Simulation summary

glassy InGaZnO₄, In atom (bonded to 5 O and 1 H; to 6 O without the defect; 2.25 Å from the defect) at an O vacancy holding one H (charge -1; as H on metal; the missing O was bonded to 3 In and 1 Ga; nearest metals In at 2.1 Å, In at 2.3 Å, Ga at 2.4 Å, In at 2.6 Å and Ga at 3.7 Å) by r2SCAN (remark: not checked against measurements; a learned potential made the glass; metals trap two of the electrons, and in HSE06 such forms are almost never as stable as charge +1; without the cell's charged background, about 0.2 eV higher per unit of positive charge; with the core hole its sign may differ) -> initial-state indium 1s core-electron binding energy minus its mean value in the film without defects 0.14 eV, defect-induced initial-state shift in the In 1s binding energy of the same atom 0.12 eV